According to r²SCAN, Ba2Cr2OSe2F2 in #139 has an E_f of -2.48 eV per atom.

According to r²SCAN, YHfAu4 in P4/mmm has an E_f of -0.75 eV per atom.